DFT results

When the (100) Fe₂Y₃B₂N₃ surface (I4/mmm) (5.1 Å thin film) is calculated with DFT (LDA) (remark: doubtful: it includes the strain energy of another functional's geometry), the surface energy is 2.87 J/m2.
We ran DFT (r2SCAN) on the (100) Ga₂In₂S₃Se₃ surface (C2) (19.0 Å thin film) (remark: doubtful: it includes the strain energy of another functional's geometry) and found that its surface energy is 0.34 J/m2.
We ran PET-OMAD-S (machine-learned potential) on the (010) GaZn₂Rh surface (P2₁/m) (4.1 Å thin film) and found that its surface energy is 1.28 J/m2.
When the (001) CuNi surface (C2/m) (4.2 Å thin film) is calculated with vdW-DF-cx (remark: doubtful: it includes the strain energy of another functional's geometry), the surface energy is 2.56 J/m2.
When the (11-20) YLaGeSe surface (R3m) (8.4 Å thin film) is calculated with DFT (r2SCAN), the surface energy is 1.16 J/m2.
When the (101) AlTa₂ surface (I4/mcm) (17.8 Å thin film) is calculated with EAM (force field), the surface energy is 1.50 J/m2.
We ran DFT (LDA) on the (110) CuNi₂W surface (P4/mmm) (5.6 Å thin film) and found that its surface energy is 3.25 J/m2.
We ran hybrid DFT (HSE06) on the (010) Cu₉Ag surface (C2/m) (3.6 Å thin film) (remark: doubtful: it includes the strain energy of another functional's geometry) and found that its surface energy is 1.31 J/m2.
When the (100) BiSb₃Te₆ surface (Imm2) (6.5 Å thin film) is calculated with SCAN+rVV10 (remark: doubtful: it includes the strain energy of another functional's geometry), the surface energy is 0.39 J/m2.
We ran rigid-ion Morse (force field) on the (10-11) ilmenite-type SnZnO₃ surface (R-3) (4.4 Å thin film) and found that its surface energy is 2.43 J/m2.
When the (110) L21 AlCo₂Zr surface (4.2 Å thin film) is calculated with DFT (LDA) (remark: doubtful: it includes the strain energy of another functional's geometry), the surface energy is 2.07 J/m2.
When the (11-20) SnFeLa₂O₆ surface (R-3) (5.8 Å thin film) is calculated with DFT-PBEsol (remark: not the ground state), the surface energy is 0.80 J/m2.